Computed values

| Formula | System | Functional | Remark | Infrared intensity (per cell, field normal to the surface) [km/mol] |
|---|---|---|---|---|
| α-cristobalite SiO2(101) with 4.9 single silanols per nm² | band of the torsion of OH bonded to Si (mixed with the symmetric N-C stretch of CH3 bonded to N; rock of CH3 bonded to N; one mode per cell) at the reacting site after the step O-H* + SiMe2(NMe2)2 → O-SiMe(NMe2)2* + CH4, 1.6 nm² cell | r²SCAN+rVV10 | not checked against measurements; the product may have lower forms | 0.0 |